We ran r2SCAN+rVV10 on C<sub>9</sub>H<sub>11</sub>Cl<sub>3</sub>N<sub>6</sub>Pt (No. 11) and found that its volume per atom is 11 Å³/atom. When Mg<sub>3</sub>ZrAg<sub>2</sub> (No. 123) is calculated with r2SCAN, the occupation n_4d per Zr atom is 3.5, the occupied Zr 4d band center relative to the Fermi level is -1.23 eV, the occupation n_4d per Ag atom is 9.9 and the occupied Ag 4d band center relative to the Fermi level is -5.35 eV. When PaVCo<sub>2</sub>H<sub>6</sub> (No. 166) is calculated with r2SCAN, the V<sub>zz</sub> at the V nucleus is 3.50 ×10²¹ V/m², the asymmetry parameter η of the V EFG tensor is 0.00, the magnitude of the V quadrupole coupling constant is 4.40 MHz, the highest pure quadrupole resonance frequency of vanadium is 0.943 MHz, the V<sub>zz</sub> at the Co nucleus is 0.65 ×10²¹ V/m² and the asymmetry parameter η of the Co EFG tensor is 0.00. When Nb<sub>2</sub>RhIr<sub>9</sub> (No. 123) is calculated with r2SCAN, the calculated band gap with SOC is 0.00 eV. When CdSeO3 (P21/c) is calculated with r2SCAN, the mean Bader basin volume V<sub>Bader</sub> of Cd is 15.4 Å³, the mean Bader basin volume V<sub>Bader</sub> of Se is 18.0 Å³ and the mean Bader basin volume V<sub>Bader</sub> of O is 15.2 Å³. When Y<sub>2</sub>ScAs<sub>3</sub> (No. 164) is calculated with r2SCAN, the V<sub>zz</sub> at the Y nucleus is 0.06 ×10²¹ V/m², the asymmetry parameter η of the Y EFG tensor is 0.00 and the V<sub>zz</sub> at the Sc nucleus is 0.03 ×10²¹ V/m². When RbTc<sub>2</sub>F<sub>11</sub> (No. 72) is calculated with r2SCAN, the net magnetic moment μ is 0.0 μB per atom. When KLi<sub>2</sub>I<sub>3</sub> (No. 115) is calculated with r2SCAN+rVV10 shifted to the HSE06 gap, the threshold energy for direct absorption of 1 per micrometer is 5.03 eV, the calculated optical absorption onset relative to E<sub>g</sub> is 0.17 eV, the threshold energy for direct absorption of 10 per micrometer is 5.85 eV, the α at 589 nm (direct transitions only) is 0.00 per μm and the theoretical maximum power conversion efficiency of a 0.5 μm thick solar cell from direct absorption is 0.0 %. We ran r2SCAN on ZrPdPtZn (No. 119) and found that its unscreened Drude plasma energy is 2.47 eV, its minimum unscreened plasma energy over polarizations is 1.72 eV, its position of the lowest plasmon resonance is 13.14 eV, its α<sub>s</sub> (opaque sample) is 45 %, its luminous transmittance T<sub>lum</sub> for a 10 nm thin film is 20 % and its hyperbolic window width is 0.00 eV. We ran r2SCAN+rVV10 on NH<sub>4</sub>TiOF<sub>3</sub> (No. 28) and found that its d<sub>NN</sub>(N–H) is 1.02 Å, its d<sub>NN</sub>(H–O) is 1.80 Å, its d<sub>NN</sub>(Ti–O) is 1.87 Å and its d<sub>NN</sub>(Ti–F) is 1.88 Å. When Ag<sub>2</sub>BeSnSe<sub>4</sub> (No. 82) is calculated with r2SCAN+rVV10 shifted to the HSE06 gap, the calculated optical absorption onset relative to E<sub>g</sub> is 0.13 eV, the threshold energy for direct absorption of 10 per micrometer is 2.37 eV, the α at 589 nm (direct transitions only) is 5.8 per μm and the theoretical maximum power conversion efficiency of a 0.5 μm thick solar cell from direct absorption is 29.1 %. When TlAgCa<sub>2</sub>Cl<sub>6</sub> (No. 146) is calculated with r2SCAN+rVV10 shifted to the HSE06 gap, the long-wavelength refractive index is 1.81, the optical dielectric constant is 3.26, the real refractive index (589 nm) is 1.84, the Δn (long-wavelength limit) is 0.028, the birefringence at 589 nm is 0.030 and the Abbe value is 33. We ran r2SCAN on Sr<sub>2</sub>Cu<sub>3</sub> (No. 63) and found that its occupation n_3d per Cu atom is 9.9 and its occupied Cu 3d band center relative to the Fermi level is -2.91 eV. We ran r2SCAN+rVV10 on C<sub>6</sub>H<sub>8</sub>GdNO<sub>9</sub>S (No. 2) and found that its bulk modulus K is 24 GPa. When Ba<sub>2</sub>PdSb<sub>2</sub> (No. 12) is calculated with r2SCAN+rVV10, the Drude plasma energy ħΩ_p is 1.97 eV, the r.m.s. Fermi speed is 3.23 ×10⁵ m/s, the resistivity–mean free path product (ρλ) is 46.8 ×10⁻¹⁶ Ω m², the plasma frequency along the direction where it is lowest is 0.94 eV, the Drude plasma energy (maximum over directions) is 2.99 eV and the product of resistivity and electron mean free path along the most favourable axis is 24.2 ×10⁻¹⁶ Ω m². We ran r2SCAN+rVV10 on C<sub>13</sub>H<sub>18</sub>BrNO<sub>2</sub> (No. 4) and found that its V<sub>zz</sub> at the N nucleus is -1.93 ×10²¹ V/m², its asymmetry parameter η of the N EFG tensor is 0.69, its magnitude of the N quadrupole coupling constant is 0.956 MHz, its highest pure quadrupole resonance frequency of nitrogen is 0.882 MHz, its V<sub>zz</sub> at the Br nucleus is -6.72 ×10²¹ V/m² and its asymmetry parameter η of the Br EFG tensor is 0.76. We ran HSE06 on KLa2AgS4 (Cmcm) and found that its calculated smallest direct band-gap energy E<sub>g</sub>,dir is 2.42 eV and its calculated band gap with SOC is 2.34 eV. We ran r2SCAN+rVV10 on Ba<sub>3</sub>Br<sub>5</sub>Cl (No. 15) and found that its average electron effective mass is 0.77 mₑ. We ran r2SCAN+rVV10 on ordered Y<sub>2</sub>Sn<sub>0.5</sub>Ge<sub>0.5</sub>Te (No. 119) and found that its occupation n_4d per Y atom is 2.0, its occupied Y 4d band center relative to the Fermi level is -2.42 eV, its occupation n_5s per Sn atom is 1.4, its occupied Sn 5s band center relative to the Fermi level is -7.04 eV, its occupation n_5p per Sn atom is 3.3 and its occupied Sn 5p band center relative to the Fermi level is -1.35 eV. We ran r2SCAN on TlB<sub>3</sub>O<sub>5</sub> (thallium triborate) (No. 15) and found that its energy above hull (E<sub>hull</sub>) is 0.0 meV per atom, its cohesive energy is 6.21 eV/atom, its theoretical density is 5.37 g/cc and its E<sub>form</sub> (SOC) is -2.316 eV/atom. We ran r2SCAN+rVV10 on CsRb2TlCl6 (R-3) and found that its magnitude of the Rb quadrupole coupling constant is 7.73 MHz, its highest pure quadrupole resonance frequency of rubidium is 3.86 MHz, its V<sub>zz</sub> at the Tl nucleus is 0.194 ×10²¹ V/m², its asymmetry parameter η of the Tl EFG tensor is 0.00, its V<sub>zz</sub> at the Cl nucleus is 12.9 ×10²¹ V/m² and its asymmetry parameter η of the Cl EFG tensor is 0.08. When Cu<sub>2</sub>AuAl (No. 123) is calculated with r2SCAN, the total DOS at the Fermi energy calculated with SOC is 0.29 per eV per atom. We ran r2SCAN+rVV10 on Zr<sub>6</sub>CBr<sub>12</sub> (No. 148) and found that its splitting of the top two valence bands is 1.42 eV. We ran r2SCAN on Ti2IrPt5 (Pbam) and found that its V<sub>zz</sub> at the Ti nucleus is -0.32 ×10²¹ V/m², its asymmetry parameter η of the Ti EFG tensor is 0.67, its magnitude of the Ti quadrupole coupling constant is 1.90 MHz and its highest pure quadrupole resonance frequency of titanium is 0.388 MHz. We ran r2SCAN on Cs2Pd3ScF12 (R-3m) and found that its volume per atom is 18 Å³/atom. When YGa<sub>3</sub> (No. 166) is calculated with r2SCAN, the imaginary part of the dielectric constant due to interband transitions at 0.5 eV is 78, the imaginary part of the dielectric constant due to interband transitions at 0.75 eV is 69, the imaginary part of the dielectric constant due to interband transitions at 1 eV is 53, the imaginary part of the dielectric constant due to interband transitions at 1.25 eV is 46, the imaginary part of the dielectric constant due to interband transitions at 1.5 eV is 49 and the imaginary part of the dielectric constant due to interband transitions at 2 eV is 34. When CuGa<sub>6</sub> (No. 63) is calculated with r2SCAN, the V<sub>zz</sub> at the Cu nucleus is 0.96 ×10²¹ V/m², the asymmetry parameter η of the Cu EFG tensor is 0.85, the magnitude of the Cu quadrupole coupling constant is 5.10 MHz and the highest pure quadrupole resonance frequency of copper is 2.84 MHz. We ran r2SCAN on Ta5Nb6Pt (Immm) and found that its ΔH<sub>f</sub> is -0.1 eV/atom. When Pd<sub>6</sub>GeAs<sub>2</sub> (No. 189) is calculated with r2SCAN, the hyperbolic window width is 0.00 eV and the mean interband ε″ (800–2500 nm) is 32. We ran r2SCAN on ZrCu<sub>5</sub> (No. 216) and found that its L* is 81, its CIE a* is 3, its CIELAB b* is 3 and its metric chroma C*<sub>ab</sub> is 4. We ran r2SCAN on LiSrP (P63/mmc) and found that its G-modulus is 39.8 GPa, its elastic modulus is 93.4 GPa, its Poisson's ratio is 0.17, its theoretical density is 3.13 g/cc, its bulk modulus under hydrostatic loading is 47.2 GPa and its elastic anisotropy index Aᵁ is 0.13. We ran r2SCAN on Mg5Ag3 (I4/mcm) and found that its imaginary part of the dielectric constant due to interband transitions at 3 eV is 4.5 and its imaginary part of the dielectric constant due to interband transitions at 5 eV is 1.0.